formula	symmetry	system	functional	remark	surface formation energy [J m⁻²]
Pt6Ni5P (001)	Immm	11.5 Å film	HSE06	doubtful: it includes the strain energy of another functional's geometry	2.01
Pd3Ni	I4/mmm	(100) surface, 3.8 Å film	HSE03	doubtful: it includes the strain energy of another functional's geometry	1.26
Ag3Cu7	P4/mmm	(110) surface, 8.0 Å film	PBEsol	-	1.47
Mg4ZnSn3 (110)	P4/mmm	11.3 Å film	N12	doubtful: it includes the strain energy of another functional's geometry	0.68
layered LiRhO2	R-3m	(11-20) surface, 9.1 Å film	LDA	doubtful: it includes the strain energy of another functional's geometry	2.29
CaFeGe2O6 (001)	C2/c	10.4 Å film	r²SCAN	-	0.90
Zr3Sn (111)	Pm-3m	12.7 Å film	r²SCAN+SOC	doubtful: it includes the strain energy of another functional's geometry	1.46
Ti2NbZn3 (110)	P4/mmm	6.0 Å film	r²SCAN	-	2.00
CeZn2Al2 (100)	I4/mmm	4.2 Å film	SevenNet-0 (machine-learned potential)	-	1.02
VO (100)	P4/nmm	12.6 Å film	HSE06	doubtful: it includes the strain energy of another functional's geometry	-0.06
CuSbTe (001)	Pnma	9.0 Å film	r²SCAN	-	0.81
SrPt2InSb (010)	P2_1/m	6.8 Å film	r²SCAN	-	0.89